Calculated properties

crystal	symmetry	method	HSE06+SOC band gap of the bands used [eV]
ordered Mg0.25Zn0.75Se	I-42m	r2SCAN's bands fitted to HSE06's (with spin-orbit coupling)	2.56
Li2ZnGeTe4	I-4	r2SCAN's bands fitted to HSE06's (with spin-orbit coupling)	1.44